{"compound": "SnGe2O6", "space_group": "P42/mnm, no. 136", "method": "r2SCAN meta-GGA", "calculated Eg^dir [eV]": 1.97}
{"compound": "Lu2Pb4O7", "space_group": "P21, no. 4", "method": "r2SCAN with independent particles and HSE06's gap, at 589 nm", "Δn at 589 nm (for hν < direct Eg)": 0.040, "index of refraction at λ = 589 nm (if hν is below the direct bandgap)": 2.34}